First-principles data

According to r²SCAN on r²SCAN+rVV10 geometries, a C atom (in C12H30HfN3; bonded to 2 H, N and C; one of 5 alike) of the adsorbed product of the step O-H* + Hf(NEt2)4 → O-Hf(NEt2)3* + HNEt2 on hydroxylated (-111) surface of monoclinic HfO2 with 2.3 terminal and 2.3 bridging OH groups per nm² (adsorbed at a surface density of 0.76 × 10¹⁴ per cm²) (remark: the product may have lower forms) has a ground-state Bader charge of C of 0.42 e, a Bader charge on C in the core-hole state, including the charge of the hole of -0.74 e, a ΔN_Bader of the adsorbate (core-hole state minus ground state, overestimates charge transfer) of 0.13 and a highest minus lowest initial-state C 1s core-level shift (CLS) among like atoms of 0.36 eV.
At the r²SCAN on r²SCAN+rVV10 geometries level, a C atom (bonded to 3 H and C) of intact adsorbed MeCHO on dehydrated amorphous SiO2 with strained, exposed Si sites and 1.4 free OH/nm² (adsorbed at a surface density of 0.69 × 10¹⁴ per cm²) (remark: one small patch, and a learned potential made the glass; the surface is metastable, as it has a lower form; at best metastable, as a reacted form is lower) shows a ground-state Bader charge of C of -0.08 e.
According to r²SCAN on r²SCAN+rVV10 geometries, a C atom (in C3H7Cl2Si; bonded to 2 H, C and Si) of reacted Si(nPr)Cl3 (split into C3H7Cl2Si (on Ru) and Cl (on Ru)) on adsorbate-free Ru(0001) (adsorbed at a surface density of 0.99 × 10¹⁴ per cm²) (remark: other products may be lower) has a ground-state Bader charge of C of -0.67 e, a Bader charge on C in the core-hole state, including the charge of the hole of -1.36 e and a ΔN_Bader of the adsorbate (core-hole state minus ground state, overestimates charge transfer) of 0.70.
According to r²SCAN on r²SCAN+rVV10 geometries, a C atom (in C2H6Si; bonded to 3 H and Si; one of 2 alike) of the adsorbed product of the step O-H* + O-SiMe2(NMe2)* → (O)2SiMe2* + HNMe2 (earlier: SiMe2(NMe2)2 binds at O-H and loses NMe2 as HNMe2) on hydroxylated α-Al2O3(0001) surface with 15.3 bridging OH groups per nm² (adsorbed at a surface density of 0.73 × 10¹⁴ per cm²) (remark: the product may have lower forms) has a ground-state Bader charge of C of -0.68 e, a Bader charge on C in the core-hole state, including the charge of the hole of -1.38 e, a ΔN_Bader of the adsorbate (core-hole state minus ground state, overestimates charge transfer) of 0.12 and a highest minus lowest initial-state C 1s core-level shift (CLS) among like atoms of 0.08 eV.